TaNbCN (R3m, No. 160)
functional: r2SCAN
elastic shear modulus: 169.7 GPa
E-modulus: 431 GPa

MnFe3 (P63/mmc, No. 194), treated as non-magnetic
functional: PBE
computed Eg: 0.00 eV